hexagonal Sc3RhAl3Si2 [No. 189], (10-10)-oriented surface, 5.7 Å thick film by HSE → density of states within about 0.2 eV of the Fermi level 0.385 states/eV per atom
hexagonal Y3MnAl3Ge2 [No. 189], (10-10)-oriented surface, 11.9 Å thick film by GGA-PBEsol (remark: not the ground state) → density of states within about 0.2 eV of the Fermi level 0.646 states/eV per atom, spin polarisation near the Fermi level -44.71 %, largest spin moment on one atom 2.361 μB
ZrTi2Ni9 [R-3m], (0001) surface, 12.5 Å film by r²SCAN → density of states within about 0.2 eV of the Fermi level 0.617 states/eV per atom
Ti2NbIn [Fm-3m], (110) surface, 9.2 Å film by r²SCAN → density of states within about 0.2 eV of the Fermi level 1.090 states/eV per atom
monoclinic Sc3Zn4Al2 [No. 12], (001)-oriented surface, 21.8 Å thick film by BLYP → density of states within about 0.2 eV of the Fermi level 0.613 states/eV per atom
tetragonal Pt8Sn [No. 139], (001)-oriented surface, 5.9 Å thick film by r2SCAN+SOC → density of states within about 0.2 eV of the Fermi level 1.070 states/eV per atom
tetragonal HfTiMoCu [No. 99], (110)-oriented surface, 6.9 Å thick film by r2SCAN+SOC → density of states within about 0.2 eV of the Fermi level 0.972 states/eV per atom
orthorhombic NiSbAs [No. 31] by HSE → density of states within about 0.2 eV of the Fermi level 0.321 states/eV per atom
tetragonal WRh2Cu [No. 139], (100)-oriented surface, 9.6 Å thick film by MS1 → density of states within about 0.2 eV of the Fermi level 0.838 states/eV per atom
monoclinic InGeTe3 [No. 11], (100)-oriented surface, 11.1 Å thick film by r²SCAN → density of states within about 0.2 eV of the Fermi level 0.352 states/eV per atom
tetragonal V4WRu [No. 123], (101)-oriented surface, 11.3 Å thick film by HSE → density of states within about 0.2 eV of the Fermi level 0.503 states/eV per atom
orthorhombic Pd3InSn2 [No. 63], (110)-oriented surface, 12.2 Å thick film by SOGGA → density of states within about 0.2 eV of the Fermi level 0.499 states/eV per atom
rhombohedral In5NAs3Sb [No. 160] by SG4 → density of states within about 0.2 eV of the Fermi level 0.098 states/eV per atom
Ir2PdGa3 [P4/mmm], (110) surface, 10.3 Å film by r2SCAN+D3(BJ)+SOC → density of states within about 0.2 eV of the Fermi level 0.395 states/eV per atom
hexagonal W3MoC4 [No. 187] by optPBE-vdW → density of states within about 0.2 eV of the Fermi level 0.165 states/eV per atom
hexagonal TiAg2 [No. 191], (10-11)-oriented surface, 4.5 Å thick film by HSE → density of states within about 0.2 eV of the Fermi level 0.551 states/eV per atom